Simulation summary

At the RPBE level, vanadium (V, which isn't a vacancy) on Ni's site in MnP-type NiSi (Pnma) (remark: not checked against measurements) shows a relaxation volume ΔV_rel of 5.6 Å³, a solute local moment of 0.0 Bohr magnetons, a ΔM_tot (defective minus pristine cell) of 0.0 Bohr magnetons, a rate of change of formation energy with (001) in-plane biaxial tensile strain of -1 meV/% and a strain coefficient of the formation energy for uniaxial stress along [100], tension positive of -41 meV/%.
At the HSE06 level, a vacancy of Al next to interstitial H in wurtzite AlN (P63mc) (in its lowest form at each charge) (remark: not checked against measurements) shows a defect relaxation volume in charge state -2 at EF = E_VBM of 4.6 Å³, a relaxation volume at charge -2, Fermi level at the bottom of the conduction band of -9.4 Å³, a rate of change of the formation energy with equibiaxial tensile strain in (001), charge -2, Fermi level at the top of the valence band of -322 meV/%, a strain sensitivity of the defect formation energy under [100] uniaxial tensile stress, signed minimum over orientations (q = -2, Fermi level at VBM) of -123 meV/% and a max. dE_f/dε over orientations (uniaxial stress ∥ [100], tensile ε > 0, q = -2, EF = E_VBM) of -110 meV/%.
At the DD-r2SCAN level, the (V_C–V_Si) defect complex in 3C-SiC (F-43m) (minimum-energy configuration at every charge state) (remark: not checked against measurements) shows a defect relaxation volume in charge state -1 at EF = E_VBM of -1.0 Å³, a relaxation volume at charge -1, Fermi level at the bottom of the conduction band of -0.7 Å³, a minimum dE_f/dε over defect orientations for biaxial tensile strain in the (001) plane, q = -1, EF at the VBM of -29 meV/%, a max. slope of formation energy vs. (001) biaxial tensile strain across orientational variants of the defect, q = -1, EF = VBM of 43 meV/%, a strain sensitivity of the defect formation energy under [110] uniaxial tensile stress, signed minimum over orientations (q = -1, Fermi level at VBM) of -24 meV/% and a max. dE_f/dε over orientations (uniaxial stress ∥ [110], tensile ε > 0, q = -1, EF = E_VBM) of 49 meV/%.
At the DD-r2SCAN level, the Au_Si defect in β-Si3N4 (P63/m) (minimum-energy configuration at every charge state) (remark: the spin is unsure; not checked against measurements) shows a defect relaxation volume in charge state -1 at EF = E_VBM of 10.6 Å³, a relaxation volume at charge -1, Fermi level at the bottom of the conduction band of 8.3 Å³, a rate of change of the formation energy with equibiaxial tensile strain in (001), charge -1, Fermi level at the top of the valence band of -259 meV/%, a strain sensitivity of the defect formation energy under [100] uniaxial tensile stress, signed minimum over orientations (q = -1, Fermi level at VBM) of -177 meV/% and a max. dE_f/dε over orientations (uniaxial stress ∥ [100], tensile ε > 0, q = -1, EF = E_VBM) of 9 meV/%.